1. cubic B1 Ir3 Sc1 [Pm-3m]: DFT (r2SCAN) plasma frequency 4.07 eV, rms Fermi velocity 4.63 ×10⁵ m/s, resistivity times mean free path 14.0 ×10⁻¹⁶ Ω m²
2. tetragonal Au2 Sn1 Y5 [I4/mcm]: DFT (r2SCAN) plasma frequency 2.23 eV, rms Fermi velocity 2.32 ×10⁵ m/s, resistivity times mean free path 24.2 ×10⁻¹⁶ Ω m², lowest plasma frequency 1.95 eV, highest plasma frequency 2.36 eV, resistivity times mean free path along best axis 21.5 ×10⁻¹⁶ Ω m²
3. orthorhombic As1 Sb2 Se1 Sn4 [Fmm2]: r2SCAN+rVV10 plasma frequency 5.29 eV, rms Fermi velocity 9.17 ×10⁵ m/s, resistivity times mean free path 18.2 ×10⁻¹⁶ Ω m², lowest plasma frequency 4.47 eV, highest plasma frequency 6.41 eV, resistivity times mean free path along best axis 14.4 ×10⁻¹⁶ Ω m²
4. orthorhombic As3 Sc2 Y1 [Immm]: DFT (r2SCAN) plasma frequency 2.28 eV, rms Fermi velocity 6.67 ×10⁵ m/s, resistivity times mean free path 64.4 ×10⁻¹⁶ Ω m², lowest plasma frequency 2.25 eV, highest plasma frequency 2.31 eV, resistivity times mean free path along best axis 62.5 ×10⁻¹⁶ Ω m²